crystal  space group  case  method  remark  surface energy per unit area [J/m2]
Ta5Ru3  P4/mmm  (110) surface, 9.0 Å film  HSE06 hybrid DFT  doubtful: it includes the strain energy of another functional's geometry  2.56
LaCo2AsN  Cmcm, No. 63  (100) face, film 3.7 angstroms in thickness  DFT (PBEsol)  -  1.46
Ti2ZnSn  I4/mmm, No. 139  (100) face, film 4.0 angstroms in thickness  r2SCAN meta-GGA  -  1.50
Y3Ru2Ge4  C2/m  (010) surface, 4.3 Å film  DFT (PBEsol)  -  1.60
Co2NiAl5  I4mm, No. 107  (100) face, film 5.9 angstroms in thickness  DFT (PBEsol)  -  1.67
lanthanum sesquisulfide  C2/m, No. 12  (010) face, film 6.3 angstroms in thickness  r2SCAN meta-GGA  -  0.49
barium vanadium sulfide  C222_1, No. 20  (110) face, film 22.9 angstroms in thickness  HSE06 hybrid DFT  doubtful: it includes the strain energy of another functional's geometry  0.04
Rh3Pt  I4/mmm, No. 139  (100) face, film 5.7 angstroms in thickness  DFT (PBEsol)  -  2.65
Mg6CuZn  I4/mmm  (100) surface, 6.6 Å film  r2SCAN meta-GGA  -  0.84
Au3Sb2  Pbam, No. 55  (010) face, film 4.2 angstroms in thickness  MACE-MPA-0 (machine-learned potential)  -  0.16
copper germanium selenide  Cmc2_1, No. 36  (100) face, film 11.7 angstroms in thickness  HSEsol  doubtful: it includes the strain energy of another functional's geometry  0.24
NbCuAl  I4mm, No. 107  (100) face, film 8.6 angstroms in thickness  HSE06 hybrid DFT  doubtful: it includes the strain energy of another functional's geometry  2.24
MnCo4Ni4  I4/mmm, No. 139  (100) face, film 3.7 angstroms in thickness  DFT (PBEsol)  -  2.74
Cr4AuGaC2  P-6m2  (11-20) surface, 7.1 Å film  r2SCAN meta-GGA  doubtful  1.46
Ca2SnTe3  P-3m1, No. 164  (10-10) face, film 11.6 angstroms in thickness  MS1  doubtful: it includes the strain energy of another functional's geometry  0.65
YHf4Ru5  P4/mmm, No. 123  (110) face, film 9.1 angstroms in thickness  DFT (PBEsol)  -  2.39